DFT results

Formula & Symmetry & Method & Remark & E_mix (ref. Mg2Cd3SSe4 and Mg2Hg3SSe4, both R3m) [meV atom⁻¹] \\
\hline
Mg2Cd2HgSSe4 & Pm & HSE06 & doubtful: it includes the strain energy of another functional's geometry & 0.720 \\